DFT results

When Mg$_{2}$Se$_{4}$Si [#62] is calculated with DFT-r2SCAN, the optical dielectric constant is 5.48, the ionic permittivity is 4.61, the refractive index is 2.34, the birefringence is 0.124, the normal-incidence reflectivity from ε$_{∞}$ is 0.161 and the clamped-ion polarisability is 23.5 Å³ per formula unit.